First-principles data

Compound & Case & Functional & Ge-Ge bond length (min) [angstrom] & Largest bond length d(Ge–Ge) [angstrom] & Length of the Ge-N bond to the adsorbed species [angstrom] \\
\hline
clean (100) surface of germanium with p(2×2) ordering of buckled dimers & surface Ge atom (bonded to 3 Ge, and to N of the adsorbate; 0.6 Å below the adsorbate-free surface's top heavy atom; one of 2 alike) beside intact adsorbed Zr(NMe2)4, coverage 0.78 per nm² & r2SCAN+rVV10 & 2.45 & 2.54 & 2.01 \\